{"formula": "Mg2HgZnS4", "sg": "I-42m", "case": "+0.75% shear strain between [100] and [001]", "xc": "r²SCAN", "mean electron effective mass [electron masses]": 0.22}
{"formula": "CaMg2P2", "sg": "I4/mmm", "xc": "TASK", "mean electron effective mass [electron masses]": 0.29}
{"formula": "C3H3ClN2O3", "sg": "P21/m, monoclinic", "xc": "LDA", "mean electron effective mass [electron masses]": 4.68}
{"formula": "BiHgSrNa", "sg": "F-43m, cubic", "case": "(001) plane strained biaxially by -1.5%", "xc": "GGA-PBEsol", "remark": "doubtful: the gap is so narrow that the bands may be inverted", "mean electron effective mass [electron masses]": 0.18}